We ran SevenNet-l3i5 (machine-learned potential) on ordered RuGe0.25Si0.75 in P21, #4 (under an applied pressure of 10 GPa) and found that its mean atomic volume is 13 Å3/atom.

When rutile MgF2 is calculated with GGA-PBEsol, the lowest ω_opt(Γ) (< 0 if imaginary) is 84.61 cm^-1, the ε_∞ (isotropic average) is 2.040, the mean long-wavelength refractive index is 1.428 and the optical anisotropy Δn (n_e − n_o) is 0.011. As measured, it has an electronic permittivity of 1.91 (rutile), a refractive index of 1.378 (293 K) and a size of the birefringence of 0.012 (single crystal, at 589.3 nm).

When Bi3CoPt2Lu3 in Imm2, #44 is calculated with PET-OMat-S (machine-learned potential) (remark: without LO-TO splitting), the highest optical phonon frequency at Γ is 167 cm^-1.

When AlTi in P-6m2, #187 is calculated with DFT-LDA, the density of states within about 0.2 eV of the Fermi energy is 1.206 states/eV per atom and the Fermi velocity averaged over the Fermi surface is 3.017 10⁵ m/s.

We ran DFT-LDA on a sheet of ZnBi2Te4 (+3.6% biaxial strain in its plane) and found that its electron affinity is 4.9 eV.

We ran GGA-PBE on Cu3Sb2 in Pn-3m, #224 and found that its E_f is 0.4 eV atom⁻¹.

When ordered Ga0.5Al0.5As0.5P0.5 in Pm, #6 (-4.5% strain along the [010] axis, no transverse cell relaxation) is calculated with GGA-PBEsol, the m_e* is 0.30 m0.

When ordered Mg0.5Cd0.5Ge0.5Si0.5O3 in R3, #146 is calculated with r²SCAN, the E_f is -2.3 eV atom⁻¹.

When Ni2InSb in Pmn21 (-1.5% uniaxial strain along [010]) is calculated with GGA-PBE, the density of states within about 0.2 eV of the Fermi energy is 0.367 states/eV per atom.

When ordered BiTe0.5Se0.5 in P3m1, #156 ((0001) in-plane biaxial strain of +2.25%) is calculated with GFN1-xTB (tight binding), the ΔE vs. the undeformed cell is 5.078 meV per atom and the mean in-plane normal stress in the tension-positive convention is 1.263 GPa.

When Pb2TiSnO6 in R3m is calculated with GGA-PBE, the density is 8.360 g/cc, the average nearest-neighbour interatomic distance is 2.086 Å, the a-axis lattice constant is 5.733 Å, the lattice parameter c is 14.17 Å and the mean bond length between the Ti site and its 6 nearest neighbours is 1.992 Å.

When ordered TiW0.5Mo0.5Si2 in Pm, #6 is calculated with GGA-PBE, the E_f is -0.4 eV atom⁻¹.